r2SCAN run on cubic Pt2AgSe4 [No. 227] finished: minimum platinum–selenium bond distance d_min = 2.54 Å, minimum silver–selenium bond distance d_min = 2.61 Å